| Compound | Symmetry | Case | Functional | γ_avg [J/m2] | Average tensile surface stress (τ11 + τ22)/2 [N/m] |
|---|---|---|---|---|---|
| Al1 N8 Ti7 | #225 | (311) surface plane, terminated by a half layer of Ti, with 4 N beneath | r²SCAN | 2.67 | 0.4 |
| Al45 V7 | #12 | (20-1) surface plane, Al-terminated, with Al and Al beneath and, on the other side, terminated by 4 Al, with V beneath | r²SCAN | 1.40 | 2.1 |
| As2 Ba3 Cr2 O5 Sc2 | #139 | (101) surface plane, As-terminated, with Cr beneath and, on the other side, ScO-terminated, with O beneath | r²SCAN | 0.97 | 1.0 |
| Ba2 Ge4 Ir1 Rh3 | #115 | (001) surface plane, terminated by a half layer of Ba, with Ge and RhIr beneath and, on the other side, terminated by a half layer of Ba, with Ge and 2 Rh beneath | r²SCAN | 0.77 | 0.8 |